According to PBEsol on HSE06 geometries, a substitutional Cr impurity at the Ga site in gallium arsenide (GaAs) (charge 0, spin 3/2, about C3v symmetry, nucleus: As with 3 Ga at 2.44 to 2.47 Å and 1 Cr at 2.46 Å, 2.46 Å from the atom with the most spin, mean of 3 alike) (remark: the isotropic part lacks core polarization; in a test radical the isotropic part was over 25% off the all-electron value) has an isotropic ⁷⁵As hyperfine coupling a of -32.2 MHz and an axial ⁷⁵As hyperfine coupling b (A∥ = a + 2b) of -10.9 MHz.